Simulation summary

Crystal	Space group	Case	Theory	Result
Pd4Al	I4/m	-	PBEsol	electronic density of states near the Fermi level (within about 0.2 eV) 0.601 states/eV per atom
Pd3Si4	R-3m	-	OFR2	electronic density of states near the Fermi level (within about 0.2 eV) 0.322 states/eV per atom
Ca2CdO3	P-3m1	-	LDA	C33 231.0 GPa; C44 76.73 GPa; Poisson's ratio (Voigt–Reuss–Hill average) 0.277; polycrystalline longitudinal elastic wave velocity v_l 6.918 km s⁻¹; v_t (polycrystal) 3.841 km s⁻¹; Debye characteristic temperature from elastic data 544.4 K
RbKCu2F6	I422	at 4 GPa	MACE-MPA-0 (machine-learned potential)	cell volume per atom 13 Å3/atom